- Th2FeB10 (No. 55): r2SCAN meta-GGA enthalpy of formation -0.61 eV/atom
- ordered Hf1.5Ti0.5N (No. 38), (001)-oriented surface: RPBE (remark: on the Ti side of (001), next to Hf and Ti) activation barrier E_a for N2(ads) dissociation calculated with the RPBE functional 0.88 eV, RPBE energy of N2 fragments coadsorbed on neighboring sites -3.73 eV
- ScW12Mo11O48 (No. 65): r2SCAN+U volume per atom 11.8 Å^3/atom
- Tl2WO4 (thallium tungstate) (No. 164): HSE06 hybrid DFT calculated electronic band gap 4.19 eV
- Ba4Ge2Te5Se3 (No. 1): the study of doping limits (r2SCAN+rVV10, against HSE06's band edges) n-type Fermi-level pinning position below the conduction band edge 0.16 eV
- FeNiSb4 (No. 14), (010)-oriented surface: r2SCAN meta-GGA E_vac − E_F 4.78 eV
- ZnIn2SnSb4 (No. 121): the study of doping limits (r2SCAN, against HSE06's band edges) n-type Fermi-level pinning position below the conduction band edge -0.16 eV, Fermi-level limit for hole doping, measured upward from the top of the valence band -0.12 eV
- columbite-type magnesium metavanadate, (010)-oriented surface: r2SCAN meta-GGA adsorption energy (E_ads) of H2O -1.65 eV
- Fe(SCN)2 (iron(II) thiocyanate) (No. 12): r2SCAN+rVV10 enthalpy of formation 0.11 eV/atom
- Sr11CaCo6Si12O42 (No. 1): r2SCAN+U ρ_calc 3.95 g/cm3, energy above the convex hull of competing phases 2 meV atom⁻¹
- SrMg2F6 (No. 162): HSE06 hybrid DFT calculated E_g^dir 9.48 eV
- AlB2-type hafnium diboride, (10-11)-oriented surface, sites: 1: RPA, on RPBE's structures RPA adsorption energy of H -0.90 eV